Computed values

r2SCAN+rVV10 gives orthorhombic Ba2YGeS5 [Cmc21, no. 36] a Drude plasma frequency of 2.35 eV, an rms Fermi velocity ⟨v_F²⟩^(1/2) of 12.1 ×10⁵ m/s, a λ × ρ0 of 107 ×10⁻¹⁶ Ω m², a lowest free-carrier plasma energy of 0.10 eV, a max. plasma freq. of 4.07 eV and a resistivity–mean free path product along the best axis of 35.7 ×10⁻¹⁶ Ω m².
r2SCAN meta-GGA predicts that cubic ScPdAg2 [F-43m, no. 216] has a Drude plasma frequency of 6.29 eV, an rms Fermi velocity ⟨v_F²⟩^(1/2) of 7.39 ×10⁵ m/s and a λ × ρ0 of 9.30 ×10⁻¹⁶ Ω m².